Computed values

Task: estimate the r2SCAN+rVV10 result for a surface Ru atom (bonded to 6 Al and 4 Ru, and to C and Si of the adsorbate; 0.3 Å above the adsorbate-free surface's top heavy atom) beside reacted SiMe3(NHSiMe3) (split into C5H16NSi2 (on Ru) and CH3 (on Ru)) on clean RuAl(110) (coverage 1.00 per nm²) (remark: other products may be lower).
Answer: shortest Ru-Al bond distance 2.59 Å, maximum bond distance r_max(Ru–Al) 2.82 Å, lower end of the Ru–Ru bond-length range 2.84 Å, longest Ru–Ru bond 3.21 Å, bond length between surface Ru and adsorbate C 2.21 Å and bond length between surface Ru and adsorbate Si 2.44 Å